Within r²SCAN+rVV10, LiNbO3-type MgSnO3 is found to have a hole effective mass in the heaviest direction of 3.03 mₑ, a splitting between the top two valence bands at the VBM of 0.19 eV, a smallest vertical gap to the next band up among states near the conduction band edge of 3.81 eV and a minimum energy spacing between the highest and second-highest valence bands near the band edge of 0.00 eV.